Computed values

compound & space group & system & method & result \\
\hline
Pt2CoNi2Al5 & C2/m & +1.6% uniaxial strain along [010] & DFT (PBEsol) & calculated band gap 0.0 eV \\
Mn2ReCSn & P4/mmm & - & DFT (PBE) & magnetic moment per atom 0.5 μB/atom \\
AuCuIn8 & C222 & -1.5% isotropic strain within the (001) plane & DFT (PBEsol) & longest Cu–neighbour distance in the first coordination sphere 2.726 Å; strain perpendicular to the (001) plane 1.320 % \\
rutile HfO2 & - & - & mBJ & direction-averaged hole mass mh (harmonic mean) 2.342 mₑ \\
Ag6Cu6Sn3Sb & Pmm2 & -3% isotropic strain within the (001) plane & MACE-MPA-0 (machine-learned potential) & V/N 17 Å³ per atom \\
YVS6 & - & atomically thin sheet, in-plane εxx = εyy = +1.2% & DFT (PBEsol) & mean nearest-neighbor separation 2.279 Å; height difference Δz between the highest and lowest atoms 6.248 Å; shortest V–neighbor distance in the first coordination shell 2.398 Å; longest V–neighbour distance in the first coordination sphere 2.650 Å \\
TiSi2O6 & C2 & +2% isotropic strain within the (100) plane & PET-OMAD-S (machine-learned potential) & V/N 15 Å³ per atom \\
Sc6GaN7 & R-3m & - & PET-OMAD-S (machine-learned potential) & bulk modulus B 192 GPa \\
ScAg2NiF7 & Imma & - & r2SCAN meta-GGA & magnetic moment per atom 0.0 μB/atom \\
Ca3FeBSi2 & C2/m & - & DFT (PBE) & V/N 20 Å³ per atom \\
HfTi6N7 & C2/m & -2.4% uniaxial deformation along [001], cell otherwise fixed & r2SCAN meta-GGA & density of states within about 0.4 eV of the Fermi energy 0.383 states/eV per atom; total energy per atom referenced to zero strain 9.615 meV atom⁻¹; σ_uniaxial (tensile > 0) -12.74 GPa \\
NbFeSb & F-43m & - & DFT (PBEsol) & heat of formation -0.4 eV atom⁻¹ \\